Computed values

Q: What does rev-vdW-DF2 give for the reaction MoO(NH)(OH)Cl2* → Mo(NH)(OH)Cl2* + O* on Mo/N-terminated β-Mo2N(001) (remark: this method puts whole depositions too far uphill; the program warned about an electronic state)?
A: The ΔE_r (each adsorbed species calculated separately) is -0.18 eV.